DFT results

Crystal, Symmetry, Method, Remark, Energy relative to the composition-weighted average of Li4H8O4Br3Cl and Li4H8O4I3Cl in their Pm forms [meV atom⁻¹]
Li4H8O4I2BrCl, "Pm, No. 6", DFT (r2SCAN), doubtful: it includes the strain energy of another functional's geometry, 5.493